* FePtPd₂Ni₄ [No. 25], biaxially strained by +1% in the (010) plane, cell otherwise fixed: EAM (force field) E(ε) − E(0) 2.617 meV/atom, half-trace of the in-plane stress tensor (compression negative) 3.283 GPa
* Zr₅C₂N₃ [No. 12], under uniaxial strain of +1.5% in the [100] direction, other dimensions fixed: SevenNet-0 (machine-learned potential) E(ε) − E(0) 3.512 meV/atom, uniaxial stress (+ tensile, − compressive) 5.808 GPa